Computed values

Pb substituting for Al in C15 CaAl2 (Fd-3m) (1 in 16) was studied in DFT (PBEsol) (remark: doubtful: it includes the strain energy of another functional's geometry), where its substitution energy equals 0.28 eV.
Within DFT (PBEsol), a neutral O vacancy (V_O) (next to 4 Zn) in MgZnO2 (P3m1, #156) (32 atoms per supercell) is found to have a mean outward shift of the defect site's first shell of neighbours of -0.185 Å and a largest shift of a host atom of 0.290 Å.
Within rev-vdW-DF2, a two-dimensional crystal of HfSnS4 (C2/m, #12) (layer count 1) is found to have an ionization potential of 6.71 eV.
Within r2SCAN+rVV10, a neutral Cd antisite on the Pb site (Cd_Pb) in PbCdPF (P4/nmm, #129) (32-atom supercell, referenced to the pure elements) is found to have a formation energy of 0.70 eV.
A two-dimensional crystal of BiSbTe3 (Cm, #8) (2-layer) was studied in r2SCAN+D3(BJ) (remark: doubtful), where its ionization potential equals 4.50 eV.
Within r2SCAN meta-GGA, a neutral In vacancy (V_In) (next to 4 Sb) in InAlSbAs (P3m1, #156) (36 atoms per supercell) (remark: doubtful) is found to have a net spin moment of the cell of 0.117 μB and a largest spin moment on one atom of 0.013 μB.
Within DFT (PBEsol), the ZnSiPAs (010) surface (Cc, #9) (3.9 Å thick film) is found to have a surface energy of 0.69 J/m².
Within DFT (PBEsol), SnBi2Se2S (Imm2) is found to have a theoretical band gap of 0.00 eV.